Computed values

The (001) face of rocksalt scandium(III) nitride (11.3 Å thin film) was studied in HSE06 hybrid DFT, where its E_vac − E_CBM equals 3.10 eV.
The (010) surface of GeSiO4 in Cc (13.3 Å film) was studied in DFT (PBE), where its E_vac − E_CBM equals 4.79 eV.
Within AM05, the (11-20) surface of hexagonal WO3 in P6/mmm (8.7 Å film) is found to have an E_vac − E_CBM of 6.15 eV. In experiments on WO3 (P21/c), the electron affinity is 6.4 eV.
Within DFT (PBEsol), a nanosheet of H₂Al₂S₃O (remark: doubtful) is found to have an E_vac − E_CBM of 3.05 eV.
The (100) face of In₃GaTe₂Se₂ in C2, no. 5 (12.2 Å thin film) was studied in DFT-LDA (remark: doubtful: the cells may differ in a second way, such as a distortion that only some of them made, so their differences needn't come from the stated change), where its E_vac − E_CBM equals 4.75 eV.
The (001) face of KSbSe₂ in P2/c, no. 13 (6.3 Å thin film) was studied in HSE06@PBE, where its E_vac − E_CBM equals 3.61 eV.
The (100) face of anhydrite (anhydrous calcium sulfate) (7.0 Å thin film) was studied in HSE06@PBE, where its E_vac − E_CBM equals 1.30 eV.
The (101̄0) face of AgCl (silver monochloride) in P6₃mc, no. 186 (7.3 Å thin film) was studied in DFT (PBEsol), where its E_vac − E_CBM equals 4.75 eV. Measurements on AgCl (Fm-3m) find an electron affinity of 3 eV.
The (100) surface of monoclinic InGaO3 in C2/m (12.7 Å film) was studied in DFT (PBEsol), where its E_vac − E_CBM equals 4.96 eV.
Within DFT (PBE), the (001) face of gamma-tellurium(IV) oxide (17.6 Å thin film) is found to have an E_vac − E_CBM of 3.95 eV.
The (100) face of SiO₂ (silicon(IV) oxide) in P2₁, no. 4 (13.1 Å thin film) was studied in HSE06@PBE, where its E_vac − E_CBM equals 4.15 eV. As measured, SiO2 (amorphous) has an electron affinity of 0.9 eV (300 K, approximate).
A nanosheet of BN (boron nitride) in P6̄m2, no. 187 (thickness of 2 layers) was studied in rSCAN (remark: doubtful), where its E_vac − E_CBM equals 1.09 eV. Measurements on BN (cubic, F-43m) find an electron affinity of -0.3 eV.
The (112̄0) face of CdHgTe₂ in R3m, no. 160 (4.6 Å thin film) was studied in DFT (PBEsol), where its E_vac − E_CBM equals 3.58 eV.
Within AM05, the (100) surface of anatase-type ZrO2 in I41/amd (6.0 Å film) is found to have an E_vac − E_CBM of 2.93 eV. In the lab, ZrO2 (phase not stated) shows an electron affinity of 2.5 eV.
Within HSE06@PBE, the (112̄0) face of wurtzite zinc monosulfide in P6₃mc, no. 186 (7.7 Å thin film) is found to have an E_vac − E_CBM of 3.15 eV. Measurements on ZnS (phase not stated) find an electron affinity of 3.9 eV (300 K).
The (110) face of zincblende titanium(IV) carbide (6.7 Å thin film) was studied in DFT (PBE), where its E_vac − E_CBM equals 3.40 eV.